Calculated properties

monoclinic HfSn3S7Se in Cm, antimony-for-sulfur substitution (site 5 of 7), 1 in 14 by SevenNet-l3i5+D3(BJ) (machine-learned potential) => substitution energy E_sub 1.70 eV
rhombohedral Sc8C3O in R-3m, indium-for-scandium substitution (next to 3 C), 1 in 16 by HSE => substitution energy E_sub 1.87 eV
tetragonal ScTiNi4Al2 in P4/mmm, indium-for-aluminum substitution (14-fold site), 1 in 8 by BEEF-vdW (remark: doubtful: it includes the strain energy of another functional's geometry) => substitution energy E_sub 0.79 eV
monoclinic Hg4SiSe6 in Cc, bismuth-for-silicon substitution, 1 in 4 by LDA (remark: doubtful: it includes the strain energy of another functional's geometry) => substitution energy E_sub 2.31 eV
orthorhombic Cu2InAlO4 in Pmma, lead-for-copper substitution (site 1 of 2), 1 in 8 by HSE (remark: doubtful: it includes the strain energy of another functional's geometry) => substitution energy E_sub 1.90 eV
Mg2SiTe4 in I-42m, Sb substituting for Te, 1 in 20 by GGA-PBEsol => substitution energy E_sub 1.58 eV
tetragonal MgPd5Te in P4/mmm, chlorine-for-tellurium substitution, 1 in 4 by GGA-PBEsol => substitution energy E_sub 1.91 eV
triclinic TiN3Cl3 in P-1, tellurium-for-chlorine substitution (site 2 of 3), 1 in 12 by LDA (remark: doubtful: it includes the strain energy of another functional's geometry) => substitution energy E_sub 3.22 eV